{"compound": "near-interface oxygen vacancy in a-HfO2/a-In2O3", "system": "site in the amorphous HfO2 film, 1.0 Å off interface 1, bonds to 3 hafnium and 1 indium", "method": "HSE06", "remark": "one site in one model; one charge is only metastable; not converged with the cell's size; this method missed its lab check", "(+1/0) charge transition level above the a-In2O3 VBM [eV]": 2.88, "(+1/0) charge transition level below the CBM of amorphous In2O3 [eV]": -0.85, "(+1/0) charge transition level above the a-HfO2 VBM [eV]": 3.17, "(+1/0) charge transition level below the CBM of amorphous HfO2 [eV]": 2.38}